First-principles data

Crystal	Symmetry	Case	Functional	Remark	Theoretical lowest direct bandgap [eV]	experiment
rhombohedral AlGa2LuS6	R3	-	revPBE+D3(BJ)	-	1.319	-
3C-carborundum	F-43m	-	GW (G₀W₀@PBEsol)	-	5.613	smallest direct gap = 6.0 eV (3C, 298 K)
cubic CsGeCl3	Pm-3m	-	DFT (r2SCAN)	-	0.986	-
orthorhombic MgSiSb2	Pna21	-	HSE06@PBE	-	1.528	-
rhombohedral indium(III) fluoride	R-3c	-	hybrid DFT (HSE06)	-	6.410	band gap = 8.2 eV
monoclinic ordered AlP0.375As0.625	Pm	-1.2% uniaxial strain along [001]	MS2	-	1.748	-
tetragonal TiPbO2Se	P4/mmm	-	SCAN	doubtful: the gap is so narrow that the bands may be crossed or inverted	0.149	-
monoclinic SnSi5C6	C2	at 20 GPa	DFT-PBE	-	1.506	-
hexagonal gallium monosulfide	P-6m2	+3% biaxial strain in the (0001) plane, other dimensions held	PBE0	-	2.512	unstrained GaS (hexagonal layered, P63/mmc): smallest direct gap = 3.1 eV
orthorhombic AlCsSeTe	Fmmm	+1.5% uniaxial strain along [010]	SCAN	-	2.774	-
orthorhombic ordered In0.5Ga0.5P0.25As0.5Sb0.25	Pmm2	+0.8% uniaxial strain along [001]	hybrid DFT (HSE06)	-	0.600	-
monoclinic ordered Hf0.5Zr0.5Cl4	P2	+1.5% biaxial strain in the (001) plane	PBE+D3(BJ)	-	3.641	-